{"formula": "MgCoC", "sg": "P4/nmm, #129", "xc": "DFT-PBEsol", "cell volume per atom [Å³ per atom]": 12.1}
{"formula": "PtRh₂Se₅", "sg": "C2/m, #12", "xc": "r2SCAN+rVV10", "heat of formation [eV per atom]": -0.44}
{"formula": "MgMn₂N₂", "sg": "C2/m, #12", "xc": "DFT-r2SCAN", "rigidity modulus [GPa]": 109, "Young's modulus of elasticity [GPa]": 252}
{"formula": "LiSrP", "sg": "F-43m", "xc": "DFT-r2SCAN", "net magnetic moment μ [Bohr magnetons per atom]": 0.00}
{"formula": "Sc₃AlCrN₅", "sg": "P2/c, #13", "xc": "DFT-r2SCAN", "net magnetic moment μ [Bohr magnetons per atom]": 0.00}
{"formula": "Mg₃Fe₅Mo₄O₁₆", "sg": "P-1, #2", "xc": "r2SCAN+U", "remark": "the magnetic order is undecided", "highest magnetic moment on any atom [μ_B]": 3.76, "μ_0M_s [T]": 0.37, "min(E_non-FM) − EFM [meV per magnetic atom]": -218}
{"formula": "W₃Be₄B₄", "sg": "Immm, #71", "xc": "DFT-r2SCAN", "heat of formation [eV per atom]": -0.21}
{"formula": "BaSrY₂S₅", "sg": "Pnma, #62", "xc": "DFT-r2SCAN", "net magnetic moment μ [Bohr magnetons per atom]": 0.00}
{"formula": "FeRhPd₆", "sg": "Fm-3m, #225", "case": "double counting: fixed, bands: r2scan, kelvin: 600", "xc": "r2SCAN+DMFT at 600 K with a fixed double counting", "share of the density of states projected onto magnetic ions at the poorer gap edge in dynamical mean-field theory (0 if there is no gap or a wide band sets it) [%]": 0.00, "mean persistent Fe moment (DMFT) [μ_B]": 3.14}
{"formula": "Zr2WN4", "sg": "P63/m", "xc": "DFT-r2SCAN", "cell volume per atom [Å³ per atom]": 12.2}
{"formula": "(10-11) AlNbN₂ surface", "sg": "P6₃/mmc, #194", "xc": "DFT-r2SCAN", "surface energy σ [J m-2]": 2.58}
{"formula": "MgMn₄Ge₃", "sg": "P-31m, #162", "xc": "DFT-r2SCAN", "cell volume per atom [Å³ per atom]": 15.9}